First-principles data

formula, space group, case, theory, remark, result
BaGe2O5, Cmce, (001) surface, r²SCAN, -, adsorption energy of H2O on a metal or metalloid ion -0.59 eV; adsorption energy of NH3 on a metal or metalloid ion -0.47 eV; adsorption energy of H2O on a metal or metalloid ion less that of NH3 -0.12 eV
Li4MgHg(001) slab, P2_1/m, -, r²SCAN, -, adsorption energy of whole NH3 in r2SCAN -0.83 eV
L12 TiPt3(111) slab, -, -, r²SCAN, "on (111), O next to Ti, H to Pt", energy of H2O's fragments side by side in r2SCAN -1.36 eV
Hf3MnRu4, P4/mmm, -, r²SCAN, -, largest atomic moment 3.93 μB; magnetisation 0.00 T; size of the spin polarisation at Fermi level 0.00 %; lead of parallel spins over the best other order -19 meV per magnetic atom
LiCuTe, F-43m, "neutral Cu vacancy, Cu-rich", r2SCAN+rVV10, -, formation energy -0.6 eV
AgSbS, Pnma, -, r2SCAN+rVV10, -, volume 27 Å³ per atom
Zr5Al3, I4/mcm, -, r²SCAN, -, volume 21 Å³ per atom
calcite CaCO3, -, "ion: H, by: interstitial, directions: 1", a learned potential (on structures that it relaxed and DFT didn't), -, "migration barrier for interstitial H along the easiest path, by a learned potential 0.588 eV"
Au2ZnAl(110) slab, P4mm, -, r²SCAN, -, surface energy 0.7 J/m²
BiS2, C2/m, (001) surface, band alignment in G0W0 (on r2SCAN's bands), -, ionisation energy by G0W0 at the most stable face 5.76 eV
KCrZrS4, P2/m, -, r2SCAN+rVV10, -, density 3.13 g/cm³; energy above competing phases -7 meV/atom; cohesive energy 4.81 eV/atom
Mg2Al2Te2S3, P-3m1, -, HSE06, -, calculated least direct gap 3.65 eV
Zn2GaPN4, I-4, -, HSE06, -, calculated least direct gap 4.41 eV
beta-GeS2, P2_1/c, sulfur-site chlorine (Cl_S), the study of a defect in HSE06 (with r2SCAN+rVV10's lattice and size correction), -, "defect's acceptor level by HSE06, above the valence-band top 2.12 eV; defect's deepest level by HSE06, from the nearer band edge 1.43 eV; dopant donor level below the conduction-band bottom, by HSE06 1.43 eV"
Laves phase Ti2Ni3Si, -, -, r²SCAN, -, volume 12 Å³ per atom
SrS3, P-42_1m, -, HSE06, -, calculated band gap 2.6 eV
Zr2Be2In, P4/mbm, spin-restricted, r²SCAN, -, density 6.26 g/cm³; cohesive energy 4.62 eV/atom; states at Fermi level 0.439 per eV per atom
Mg15Hf48FeN16, Fmm2, spin-restricted, r²SCAN, -, formation energy -0.7 eV per atom
pyrochlore Bi2Sn2O7, Fd-3m, -, r²SCAN, -, bulk modulus 175 GPa
Cu3AsTe4(111) slab, P-43m, -, RPBE, -, adsorption energy of H by RPBE 0.18 eV; adsorption energy of Cl by RPBE -0.02 eV; adsorption energy of H less that of Cl by RPBE 0.19 eV
Mn3WO6, R-3, neutral missing oxygen atom (v_O), r2SCAN+U, -, change of the net moment by a vacancy 0.00 μB
Ca3GeN3, R-3, -, r²SCAN, -, density 3.45 g/cm³; energy above competing phases -2 meV/atom; cohesive energy 4.48 eV/atom
Mg2SeS, R-3m, -, r2SCAN+rVV10, -, shear modulus 53 GPa; Young's modulus 128 GPa
galenobismutite (PbBi2S4), -, -, r2SCAN+rVV10, -, formation energy -0.5 eV per atom